DFT results

At the transition-state theory on HSE06-D3(BJ)//r2SCAN+rVV10 with a ωB97M-V cluster correction level, the etch step (*O)Si(OH)3 + H2O(g) + H2O(g) → *OH + H2O(g) + Si(OH)4(g) (H2O breaking the last Si-O back bond, with a second H2O as the proton's relay; once the site has reacted with 1 H2O) on α-quartz SiO2(0001) with a geminal silanol density of 9.7 nm⁻² (1.44 nm² cell) (remark: r2SCAN+rVV10 missed its lab check on barriers; a higher saddle may lie on the way; the products lie above the transition state) shows a common logarithm of the rate coefficient in s⁻¹ for crossing the barrier from the adsorbed state at 25 °C of -27.1, a common logarithm of the rate coefficient in s⁻¹ for crossing the barrier from the adsorbed state at 250 °C of -10.7 and a common logarithm of the rate coefficient in s⁻¹ for crossing the barrier from the adsorbed state at 600 °C of -2.0.
According to transition-state theory on r2SCAN+rVV10, the reaction AsH2* + H* → AsH* + H2(g) (elimination from an adsorbed fragment; the group's H leaves with the other site's H) at the two atoms of one dimer (Ge-AsH2 and Ge-H) on H-terminated Si(001)-(2×1) except at the reaction site (2.36 nm² cell) (remark: not checked against measurements; a spin crossing wasn't calculated) has a log10 of the rate constant in s⁻¹ at 400 °C of 0.8, a log10 of the rate constant in s⁻¹ at 600 °C of 3.9, a log10 of the rate constant in s⁻¹ at 800 °C of 5.8 and a log10 of the rate constant in s⁻¹ at 1000 °C of 7.2.
According to transition-state theory on HSE06-D3(BJ)//r2SCAN+rVV10, the etch step (*Ge)2SiCl2 + Cl(g) → (*Ge)SiCl3 + *Ge• (Cl• breaking the Si-Ge back bond, from the Si side; once the site has reacted with 1 Cl2; Ge in place of two of the site's Si neighbours) on dimer-reconstructed Si(100)-(2×1) surface with each dimer atom capped by one Cl (1.18 nm² cell) (remark: this method missed its lab check on barriers; includes the strain of a crowded layer; semilocal DFT tends to lower or remove radicals' barriers; the path was followed in a higher electronic state; the saddle may be that of another motion) has a log10 of the unimolecular rate constant in s⁻¹ at 25 °C, adsorbed state to transition state of 11.4, a log10 of the unimolecular rate constant in s⁻¹ at 250 °C, adsorbed state to transition state of 11.7 and a log10 of the unimolecular rate constant in s⁻¹ at 600 °C, adsorbed state to transition state of 11.9.
According to transition-state theory on RPBE//r2SCAN+rVV10, the etch step (*N)2(*NH)SiF + H2O(g) + H2O(g) → (*N)2SiF(OH)···*NH2 + H2O(g) (H2O adding across the Si-N back bond (to *NH), with a second H2O as the proton's relay) on β-Si3N4(0001) with 6.0 NH2 and 6.0 NH per nm² (1.50 nm² cell) (remark: r2SCAN+rVV10 missed its lab check on barriers; a lower path may exist) has a log10 of the unimolecular rate constant in s⁻¹ at 25 °C, adsorbed state to transition state of -24.3 and a log10 of the unimolecular rate constant in s⁻¹ at 250 °C, adsorbed state to transition state of -9.0.
At the transition-state theory on rev-vdW-DF2//r2SCAN+rVV10 level, the reaction Ga (second layer) + Si (top layer) → Ga (top layer) + Si (second layer) (direct exchange between the top two layers; the two bonded atoms swap places directly, with no adatom or vacancy to help) on clean Si(001)-2×1, strained by +1.5% in its plane (2.44 nm² cell) (remark: not checked against measurements; a bare dimer is flat rather than buckled in some state; on this stretched face a flat dimer may be lower) shows a log10 of the rate constant in s⁻¹ at 400 °C of 4.2, a log10 of the rate constant in s⁻¹ at 600 °C of 6.4, a log10 of the rate constant in s⁻¹ at 800 °C of 7.7 and a log10 of the rate constant in s⁻¹ at 1000 °C of 8.6.
At the transition-state theory on r2SCAN+rVV10 level, the reaction C (second layer) + Si (top layer) → C (top layer) + Si (second layer) (direct exchange between the top two layers; the two bonded atoms swap places directly, with no adatom or vacancy to help) on Cl-covered Si(001)-2×1, strained by +3.0% in its plane (2.51 nm² cell) (remark: not checked against measurements) shows a log10 of the rate constant in s⁻¹ at 400 °C of -4.8, a log10 of the rate constant in s⁻¹ at 600 °C of -0.6, a log10 of the rate constant in s⁻¹ at 800 °C of 2.0 and a log10 of the rate constant in s⁻¹ at 1000 °C of 3.8.